{"formula": "TaMoN2", "sg": "P-6m2", "case": "(11-20) surface, 7.2 Å film", "xc": "optB88-vdW", "density of states within about 0.2 eV of the Fermi level [states/eV per atom]": 0.547}
{"formula": "Sc3Co8Sn", "sg": "No. 156", "case": "Ru_{Co} (site 1 of 4), 1 in every 24 substituted", "xc": "r2SCAN", "density of states within about 0.4 eV of the Fermi level [states/eV per atom]": 0.851, "spin polarisation near the Fermi level [%]": -55.30, "net spin moment of the cell [μB]": 33.7, "largest spin moment on one atom [μB]": 1.848}
{"formula": "In6TeS3Se2", "sg": "No. 156", "xc": "rVV10", "calculated gap between filled and empty levels [eV]": 0.000}
{"formula": "CrB-type LaGa", "case": "(100) surface plane, slab thickness = 4.5 Å", "xc": "MS-PBEl", "density of states within about 0.2 eV of the Fermi level [states/eV per atom]": 1.143}
{"formula": "LiCd2AlSe4", "sg": "No. 82", "case": "Pb_{Al}, 1 in every 5 substituted", "xc": "PBEsol+D3(BJ)", "remark": "doubtful: it includes the strain energy of another functional's geometry", "substitution energy [eV]": 2.30}
{"formula": "LiI", "sg": "Fm-3m", "case": "(110) surface, 8.4 Å film", "xc": "HSE06", "ionization potential [eV]": 6.64, "experimental value": "LiI (Fm-3m): ionisation energy = 7.3 eV (photoemission threshold)"}
{"formula": "MgHgTe2", "sg": "I-42d", "case": "(110) surface, 11.4 Å film", "xc": "HSE06", "electron affinity [eV]": 3.73}
{"formula": "SnSi3C2Ge2", "sg": "Fmm2", "case": "neutral C vacancy, 32-atom cell, from the pure elements", "xc": "r2SCAN", "remark": "doubtful: the cells may differ in a second way, such as a distortion that only some of them made, so their differences needn't come from the stated change", "formation energy [eV]": 0.07}